Task: estimate the MS-B86bl result for GeSiCSn (space group P3m1).
Answer: mean atomic volume 18.7 A^3/atom

Task: estimate the DFT (PBEsol) result for trigonal rubidium rhodium telluride (RbRhTe2) (space group P-3m1, #164).
Answer: mean atomic volume 28.8 A^3/atom